Calculated properties

Cleavage fracture on (111) planes in ZnTe [F-43m] (interlayer spacing 2.65 Å at the cut, Zn termination on one face and Te on the other) was studied in r2SCAN+rVV10 on r2SCAN geometries (remark: not checked against measurements), where its peak traction (in rigid separation, estimated at r2SCAN's peak opening) equals 10.8 GPa.
Cleavage fracture on (111) planes in MgAl2O4 [Fd-3m] (spinel-type, cut at an interplanar gap of 0.58 Å giving Mg and Al terminations on the two faces) was studied in r2SCAN+rVV10 on r2SCAN geometries (remark: not checked against measurements), where its peak traction (in rigid separation, estimated at r2SCAN's peak opening) equals 50.2 GPa.
Within r2SCAN+rVV10 on r2SCAN geometries, cleavage fracture on (111) planes in SrO [Fm-3m] (interlayer spacing 1.49 Å at the cut, Sr termination on one face and O on the other) (remark: not checked against measurements) is found to have a peak traction (in rigid separation, estimated at r2SCAN's peak opening) of 42.7 GPa.
Within r2SCAN+rVV10 on r2SCAN geometries, cleavage fracture on (100) planes in BeTe [F-43m] (interlayer spacing 1.42 Å at the cut, Be termination on one face and Te on the other) (remark: not checked against measurements) is found to have a peak traction (in rigid separation, estimated at r2SCAN's peak opening) of 23.6 GPa.